Calculated properties

At the HSE06 ΔSCF on r2SCAN geometries level, an O atom (neighbours Ga at 1.80 Å (which has 4 O), In at 2.13 Å (6 O), In at 2.14 Å (6 O)) in amorphous oxide with a metal composition of In:Ga:Zn = 4:1:1 (pristine, quenched model 4) (remark: not checked against measurements; a learned potential made the glass) shows a core-level O 1s binding-energy shift (relative to its element's mean in the defect-free film) of 0.17 eV.
At the HSE06 ΔSCF on r2SCAN geometries level, a defect pair of nitrogen-site carbon and nitrogen-site oxygen in c-BN (charge 0, atom: O with 4 B at 1.59 to 1.74 Å, part of the defect) (remark: such values missed their lab check) shows a core-level O 1s binding-energy shift (relative to O on N's site at charge +1) of -0.88 eV.